Computed values

manganese cobalt germanide (Mn₂Co₃Ge) (space group R-3m) by DFT (r2SCAN) → theoretical density 7.73 g/cm^3, cohesive energy 4.24 eV per atom, total DOS at the Fermi energy 0.63 per eV per atom
Ba(SH)(SeH) (space group P-1) by hybrid DFT (HSE06) → calculated band gap 4.15 eV